{"compound": "P on the Ru site at the coincidence interface between RuAl(110) and N-terminated TiN(111)", "system": "one solute atom per 1.64 nm², matched at 13:21 surface cells, rotated by 11.3°, TiN strained by 1.7% and -1.2%", "method": "PBEsol", "remark": "not checked against measurements; an idealized interface, with no sites tried inside the TiN", "segregation energy at the most stable site, relative to a substitutional site in bulk RuAl (negative = favorable segregation) [eV]": -1.31}